Calculated properties

According to r²SCAN, cubic ClNa (Fm3̄m, cubic) (tensile loading in the [100] direction, uniaxial stress state) (remark: on a k-mesh that may miss the band edges) has a calculated band gap (at 0% tensile strain) of 6.02 eV, a calculated band gap (at 1% tensile strain) of 5.98 eV, a calculated band gap (at 2.5% tensile strain) of 5.94 eV, a calculated band gap (at 5% tensile strain) of 5.85 eV, a calculated band gap (at 7.5% tensile strain) of 5.78 eV and a calculated band gap (at 8.1% tensile strain) of 5.76 eV.